Sr4Ba3O7 (Immm), uniaxial strain ∥ [001]: -2.4%; r2SCAN (remark: without LO-TO splitting); top optical phonon 447 cm-1
1T-ZrTe2 (P-3m1), +3% uniaxial strain along [11-20]; r2SCAN+D3(BJ); volume 31.3 Å³/atom
NiRuTaW (Pmmm), in the unit cell of WMoRuNi; PBEsol; calculated band gap 0.00 eV
KCs3Te2 (P-4m2); PBEsol; energy of formation -1.01 eV/atom
L21 InAu2Zr; PBEsol+SOC; density of states within about 0.2 eV of the Fermi level 0.355 states/eV per atom
Pb3Si5Ge8 (R3m); r2SCAN; volume 24.9 Å³/atom
TaZr5Si4 (P4/m); r2SCAN; resistivity from phonons at 300 K (in the basal plane) 23.32 μΩ cm; resistivity from phonons at 300 K (along c) 24.53 μΩ cm; electron-phonon coupling constant λ 0.283; electrons' mean free path at 300 K 7.004 nm
AlNi2Pt (I-4m2); MACE-MPA-0 (machine-learned potential) (remark: without LO-TO splitting); top optical phonon 287 cm-1
NbTaCaO6 (Cm); r2SCAN (remark: doubtful); hole mass (harmonic mean over directions) 1.494 m_e
VAgBaRbSe4 (I-4); MGGAC; calculated band gap 0.00 eV
Ga2LaGe2 (I4/mmm); HSE06; calculated band gap 0.00 eV
KBaTa2O6 (Fm-3m); HSE06; bulk modulus 206 GPa